{"compound": "O at an interstitial site in low-density amorphous InGaZnO4, ρ = 5.53 g cm⁻³", "method": "HSE06 (relaxed in HSE06)", "remark": "a learned potential made the glass; not checked against measurements, and a related check on crystals missed", "σ[ε(0/-1)], site-to-site [eV]": 0.34, "σ[ε(-1/-2)], site-to-site [eV]": 0.21, "standard deviation σ of the site-resolved (0/-2) charge-state transition levels referenced to the valence-band maximum [eV]": 0.28, "standard deviation σ of the site-resolved (0/-1) charge-state transition levels referenced to the valence-band maximum [eV]": 0.38, "standard deviation σ of the site-resolved (-1/-2) charge-state transition levels referenced to the valence-band maximum [eV]": 0.25}
{"compound": "interstitial H atom in amorphous InGaSnZnO of composition In:Ga:Sn:Zn = 2:1:1:2", "method": "HSE06 (relaxed in HSE06)", "remark": "a learned potential made the glass; not checked against measurements; the RPA puts such levels lower in energy", "intersite standard deviation of the (+1/-1) level position (hydride centres only in the -1 state) [eV]": 0.15}